* Hf5Si4 (P-31m), neutral Hf vacancy (8-fold site), 54-atom cell: rMS-RPBEl DOS near E$_F$ (about ±0.4 eV) 0.456 states/eV per atom
* intermetallic TaNi$_2$Al$_5$ (#139), W$_\text{Ta}$ center, substituted fraction x = 1/5: r²SCAN+rVV10+SOC DOS near E$_F$ (about ±0.4 eV) 0.324 states/eV per atom
* intermetallic Ru$_2$CoNi$_3$Al$_6$ (#99): BEEF-vdW DOS near E$_F$ (about ±0.4 eV) 0.440 states/eV per atom
* MgFeCo3O8 (R-3m), neutral Xe interstitial, 26-atom cell: PBEsol DOS near E$_F$ (about ±0.4 eV) 0.524 states/eV per atom, electron spin polarization in an energy window around E$_F$ -2.40 %, total spin magnetic moment of the cell 5.319 μ_B, maximum site-projected spin moment 3.280 μ_B